Relaxed structures from a DFT study of an α-In2Se3-type monolayer of Al2Te3

They can include metastable forms, forms that only their symmetry keeps from distorting, and reference structures, such as a clean host or a free molecule. Many lattices were held, and may come from another functional.

A free-standing sheet (2 Al and 3 Te atoms), relaxed in r2SCAN+rVV10:
5
Lattice="3.5383 -2.0428 0 3.5383 2.0428 0 0 0 21" pbc="T T F"
Te 5.661 0 7.265
Al 0.944 0 8.597
Te 3.302 0 10.5
Al 5.661 0 12.403
Te 0.944 0 13.735

A free-standing sheet (2 Al and 3 Te atoms), relaxed in r2SCAN+rVV10:
5
Lattice="3.5383 -2.0428 0 3.5383 2.0428 0 0 0 21" pbc="T T F"
Te 0 0 7.028
Al 2.359 0 8.273
Te 2.359 0 10.813
Al 4.718 0 12.51
Te 0 0 13.877

A free-standing sheet (2 Al and 3 Te atoms), relaxed in r2SCAN+rVV10:
5
Lattice="3.5383 -2.0428 0 3.5383 2.0428 0 0 0 21" pbc="T T F"
Te 2.831 0 7.079
Al 5.19 0 8.321
Te 5.19 0 10.858
Al 2.831 0 12.559
Te 0.472 0 13.922

A free-standing sheet (2 Al and 3 Te atoms), relaxed in r2SCAN+rVV10 with the lattice free:
5
Lattice="3.458 -1.9965 0 3.458 1.9965 0 0 0 21" pbc="T T F"
Te 5.533 0 7.223
Al 0.922 0 8.593
Te 3.227 0 10.5
Al 5.533 0 12.407
Te 0.922 0 13.777

A free-standing sheet (2 Al and 3 Te atoms), relaxed in r2SCAN+rVV10 with the lattice free:
5
Lattice="3.5725 -2.0626 0 3.4975 1.9327 0 0 0 21" pbc="T T F"
Te 5.701 -0.229 7.192
Al 0.99 -0.237 8.539
Te 2.863 0.191 10.5
Al 5.87 -0.035 12.461
Te 1.073 0.006 13.808

A free-standing sheet (2 Al and 3 Te atoms), relaxed in r2SCAN+rVV10 with the lattice free:
5
Lattice="3.5565 -2.0533 0 3.5806 2.0951 0 0 0 21" pbc="T T F"
Te 2.754 -1.359 7.01
Al 1.565 0.724 8.248
Te 2.704 0.381 10.5
Al 5.394 -0.857 12.752
Te 4.236 1.208 13.99

A free-standing sheet (2 Al and 3 Te atoms), relaxed in r2SCAN+rVV10 with the lattice free:
5
Lattice="3.5414 -2.0446 0 3.5414 2.0446 0 0 0 21" pbc="T T F"
Te 2.833 0 7.08
Al 5.194 0 8.321
Te 5.194 0 10.858
Al 2.833 0 12.559
Te 0.472 0 13.92

A free-standing sheet (2 Al and 3 Te atoms), relaxed in r2SCAN+rVV10:
5
Lattice="3.5383 -2.0428 0 3.5383 2.0428 0 0 0 21" pbc="T T F"
Te 5.754 -0.042 7.207
Al 1.039 -0.116 8.534
Te 2.883 0.242 10.5
Al 5.809 -0.025 12.466
Te 1.026 -0.06 13.793

A free-standing sheet (2 Al and 3 Te atoms), relaxed in r2SCAN+rVV10:
5
Lattice="3.5383 -2.0428 0 3.5383 2.0428 0 0 0 21" pbc="T T F"
Te 2.72 -1.375 6.999
Al 1.526 0.674 8.26
Te 2.696 0.35 10.5
Al 5.369 -0.841 12.74
Te 4.202 1.192 14.001

A free-standing sheet (2 Al and 3 Te atoms), relaxed in r2SCAN+rVV10 while held at one point of the path of reversal:
5
Lattice="3.5383 -2.0428 0 3.5383 2.0428 0 0 0 21" pbc="T T F"
Te 5.753 -0.044 7.212
Al 1.038 -0.119 8.539
Te 2.884 0.245 10.505
Al 5.81 -0.024 12.472
Te 1.027 -0.058 13.798

A free-standing sheet (2 Al and 3 Te atoms), relaxed in r2SCAN:
5
Lattice="3.5531 -2.0514 0 3.5531 2.0514 0 0 0 21" pbc="T T F"
Te 5.685 0 7.267
Al 0.948 0 8.592
Te 3.316 0 10.5
Al 5.685 0 12.408
Te 0.948 0 13.733

A free-standing sheet (2 Al and 3 Te atoms), relaxed in r2SCAN:
5
Lattice="3.5531 -2.0514 0 3.5531 2.0514 0 0 0 21" pbc="T T F"
Te 0.001 0 7.031
Al 2.37 0 8.27
Te 2.369 0 10.813
Al 4.737 0 12.512
Te 7.105 0 13.873

A free-standing sheet (2 Al and 3 Te atoms), relaxed in r2SCAN:
5
Lattice="3.5531 -2.0514 0 3.5531 2.0514 0 0 0 21" pbc="T T F"
Te 2.843 0 7.083
Al 5.211 0 8.318
Te 5.211 0 10.858
Al 2.843 0 12.561
Te 0.474 0 13.918

A free-standing sheet (2 Al and 3 Te atoms), relaxed in r2SCAN with the lattice free:
5
Lattice="3.4709 -2.0039 0 3.4709 2.0039 0 0 0 21" pbc="T T F"
Te 5.553 0 7.225
Al 0.926 0 8.588
Te 3.24 0 10.5
Al 5.553 0 12.412
Te 0.926 0 13.775

A free-standing sheet (2 Al and 3 Te atoms), relaxed in r2SCAN with the lattice free:
5
Lattice="3.5902 -2.0728 0 3.5115 1.9364 0 0 0 21" pbc="T T F"
Te 5.728 -0.234 7.192
Al 0.997 -0.242 8.533
Te 2.866 0.195 10.5
Al 5.9 -0.041 12.467
Te 1.078 0.003 13.808

A free-standing sheet (2 Al and 3 Te atoms), relaxed in r2SCAN with the lattice free:
5
Lattice="3.5804 -2.0671 0 3.6008 2.1025 0 0 0 21" pbc="T T F"
Te 2.811 -1.322 6.999
Al 1.611 0.771 8.224
Te 2.687 0.4 10.5
Al 5.408 -0.92 12.776
Te 4.24 1.154 14.001

A free-standing sheet (2 Al and 3 Te atoms), relaxed in r2SCAN with the lattice free:
5
Lattice="3.5531 -2.0516 0 3.5531 2.0516 0 0 0 21" pbc="T T F"
Te 0.001 0 7.032
Al 2.369 0 8.27
Te 2.368 0 10.813
Al 4.737 0 12.512
Te 0 0 13.873

A free-standing sheet (2 Al and 3 Te atoms), relaxed in r2SCAN with the lattice free:
5
Lattice="3.5561 -2.0531 0 3.5561 2.0531 0 0 0 21" pbc="T T F"
Te 2.845 0 7.084
Al 5.216 0 8.318
Te 5.216 0 10.858
Al 2.845 0 12.561
Te 0.474 0 13.917

A free-standing sheet (2 Al and 3 Te atoms), relaxed in r2SCAN:
5
Lattice="3.5531 -2.0514 0 3.5531 2.0514 0 0 0 21" pbc="T T F"
Te 5.795 -0.02 7.203
Al 1.059 -0.096 8.522
Te 2.883 0.25 10.5
Al 5.824 -0.049 12.478
Te 1.02 -0.086 13.797

A free-standing sheet (2 Al and 3 Te atoms), relaxed in r2SCAN:
5
Lattice="3.5531 -2.0514 0 3.5531 2.0514 0 0 0 21" pbc="T T F"
Te 2.776 -1.325 6.983
Al 1.576 0.734 8.234
Te 2.673 0.371 10.5
Al 5.363 -0.911 12.766
Te 4.193 1.13 14.017

A free-standing sheet (2 Al and 3 Te atoms), relaxed in r2SCAN while held at one point of the path of reversal:
5
Lattice="3.5531 -2.0514 0 3.5531 2.0514 0 0 0 21" pbc="T T F"
Te 2.779 -1.322 6.986
Al 1.578 0.737 8.238
Te 2.672 0.375 10.505
Al 5.361 -0.916 12.772
Te 4.191 1.126 14.023

A free-standing sheet (2 Al and 3 Te atoms), relaxed in PBEsol with the lattice free:
5
Lattice="3.5191 -2.0318 0 3.5191 2.0318 0 0 0 21" pbc="T T F"
Te 0 0 7.086
Al 2.346 0 8.352
Te 2.346 0 10.902
Al 4.692 0 12.57
Te 0 0 13.949

A free-standing sheet (2 Al and 3 Te atoms), relaxed in PBEsol:
5
Lattice="3.5191 -2.0318 0 3.5191 2.0318 0 0 0 21" pbc="T T F"
Te 5.631 0 7.267
Al 0.938 0 8.627
Te 3.284 0 10.5
Al 5.631 0 12.373
Te 0.938 0 13.733

A free-standing sheet (2 Al and 3 Te atoms), relaxed in PBEsol:
5
Lattice="3.5191 -2.0318 0 3.5191 2.0318 0 0 0 21" pbc="T T F"
Te 0 0 7.075
Al 2.346 0 8.34
Te 2.346 -0.001 10.89
Al 4.692 0 12.559
Te 3.519 -2.031 13.938

A free-standing sheet (2 Al and 3 Te atoms), relaxed in PBEsol:
5
Lattice="3.5191 -2.0318 0 3.5191 2.0318 0 0 0 21" pbc="T T F"
Te 5.753 0 7.235
Al 1.055 0 8.556
Te 2.874 0 10.518
Al 5.751 0 12.418
Te 0.99 0 13.773

A free-standing sheet (2 Al and 3 Te atoms), relaxed in PBEsol:
5
Lattice="3.5191 -2.0318 0 3.5191 2.0318 0 0 0 21" pbc="T T F"
Te 2.815 0 7.073
Al 5.161 0 8.335
Te 5.161 0 10.882
Al 2.815 0 12.554
Te 0.469 0 13.928

A free-standing sheet (2 Al and 3 Te atoms), relaxed in PBEsol with the lattice free:
5
Lattice="3.4186 -1.9737 0 3.4186 1.9737 0 0 0 21" pbc="T T F"
Te 5.47 0 7.206
Al 0.912 0 8.62
Te 3.191 0 10.5
Al 5.47 0 12.38
Te 0.912 0 13.794

A free-standing sheet (2 Al and 3 Te atoms), relaxed in PBEsol with the lattice free:
5
Lattice="3.5263 -2.0359 0 3.4691 1.9368 0 0 0 21" pbc="T T F"
Te 5.644 -0.173 7.207
Al 0.979 -0.18 8.571
Te 2.897 0.166 10.5
Al 5.764 -0.036 12.429
Te 1.038 -0.008 13.793

A free-standing sheet (2 Al and 3 Te atoms), relaxed in PBEsol with the lattice free:
5
Lattice="3.5067 -1.9783 0 3.5067 1.9783 0 0 0 21" pbc="T T F"
Te 5.673 0 7.214
Al 0.978 0 8.573
Te 2.881 0 10.494
Al 5.793 0 12.425
Te 1.04 0 13.795

A free-standing sheet (2 Al and 3 Te atoms), relaxed in PBEsol with the lattice free:
5
Lattice="3.5234 -2.0342 0 3.5234 2.0342 0 0 0 21" pbc="T T F"
Te 2.819 0 7.075
Al 5.168 0 8.335
Te 5.168 0 10.882
Al 2.819 0 12.554
Te 0.47 0 13.925

A free-standing sheet (2 Al and 3 Te atoms), relaxed in PBEsol:
5
Lattice="3.5191 -2.0318 0 3.5191 2.0318 0 0 0 21" pbc="T T F"
Te 5.702 -0.051 7.234
Al 1.011 -0.11 8.575
Te 2.928 0.206 10.5
Al 5.762 -0.008 12.425
Te 1.019 -0.036 13.766

A free-standing sheet (2 Al and 3 Te atoms), relaxed in PBEsol while held at one point of the path of reversal:
5
Lattice="3.5191 -2.0318 0 3.5191 2.0318 0 0 0 21" pbc="T T F"
Te 5.703 -0.05 7.239
Al 1.011 -0.109 8.58
Te 2.929 0.206 10.505
Al 5.762 -0.009 12.43
Te 1.018 -0.037 13.771

A free-standing sheet (2 Al and 3 Te atoms), relaxed in LDA with the lattice free:
5
Lattice="3.4953 -2.018 0 3.4953 2.018 0 0 0 21" pbc="T T F"
Te 0 0 7.105
Al 2.33 0 8.362
Te 2.33 0 10.898
Al 4.66 0 12.56
Te 0 0 13.932

A free-standing sheet (2 Al and 3 Te atoms), relaxed in LDA:
5
Lattice="3.4953 -2.018 0 3.4953 2.018 0 0 0 21" pbc="T T F"
Te 5.592 0 7.281
Al 0.932 0 8.637
Te 3.262 0 10.5
Al 5.592 0 12.363
Te 0.932 0 13.719

A free-standing sheet (2 Al and 3 Te atoms), relaxed in LDA:
5
Lattice="3.4953 -2.018 0 3.4953 2.018 0 0 0 21" pbc="T T F"
Te 3.495 -2.018 7.093
Al 2.33 0 8.35
Te 2.33 -0.001 10.886
Al 4.66 0 12.548
Te 3.495 -2.018 13.92

A free-standing sheet (2 Al and 3 Te atoms), relaxed in LDA:
5
Lattice="3.4953 -2.018 0 3.4953 2.018 0 0 0 21" pbc="T T F"
Te 5.711 0 7.253
Al 1.045 0 8.566
Te 2.857 0 10.518
Al 5.713 0 12.408
Te 0.985 0 13.756

A free-standing sheet (2 Al and 3 Te atoms), relaxed in LDA:
5
Lattice="3.4953 -2.018 0 3.4953 2.018 0 0 0 21" pbc="T T F"
Te 2.796 0 7.091
Al 5.126 0 8.345
Te 5.126 0 10.877
Al 2.796 0 12.543
Te 0.466 0 13.909

A free-standing sheet (2 Al and 3 Te atoms), relaxed in LDA with the lattice free:
5
Lattice="3.3984 -1.9621 0 3.3984 1.9621 0 0 0 21" pbc="T T F"
Te 5.437 0 7.224
Al 0.906 0 8.629
Te 3.172 0 10.5
Al 5.437 0 12.371
Te 0.906 0 13.776

A free-standing sheet (2 Al and 3 Te atoms), relaxed in LDA with the lattice free:
5
Lattice="3.5042 -2.0231 0 3.4477 1.9253 0 0 0 21" pbc="T T F"
Te 5.609 -0.171 7.225
Al 0.972 -0.179 8.581
Te 2.88 0.164 10.5
Al 5.728 -0.034 12.419
Te 1.031 -0.008 13.775

A free-standing sheet (2 Al and 3 Te atoms), relaxed in LDA with the lattice free:
5
Lattice="3.4848 -1.9664 0 3.4848 1.9664 0 0 0 21" pbc="T T F"
Te 5.637 0 7.232
Al 0.971 0 8.583
Te 2.864 0 10.494
Al 5.757 0 12.415
Te 1.034 0 13.777

A free-standing sheet (2 Al and 3 Te atoms), relaxed in LDA with the lattice free:
5
Lattice="3.4996 -2.0205 0 3.4996 2.0205 0 0 0 21" pbc="T T F"
Te 2.8 0 7.094
Al 5.133 0 8.345
Te 5.133 0 10.877
Al 2.8 0 12.542
Te 0.467 0 13.907

A free-standing sheet (2 Al and 3 Te atoms), relaxed in LDA:
5
Lattice="3.4953 -2.018 0 3.4953 2.018 0 0 0 21" pbc="T T F"
Te 5.662 -0.053 7.251
Al 1.003 -0.11 8.585
Te 2.91 0.203 10.5
Al 5.724 -0.006 12.415
Te 1.013 -0.034 13.749

A free-standing sheet (2 Al and 3 Te atoms), relaxed in LDA while held at one point of the path of reversal:
5
Lattice="3.4953 -2.018 0 3.4953 2.018 0 0 0 21" pbc="T T F"
Te 5.663 -0.052 7.256
Al 1.004 -0.109 8.59
Te 2.911 0.203 10.505
Al 5.723 -0.008 12.42
Te 1.012 -0.034 13.753
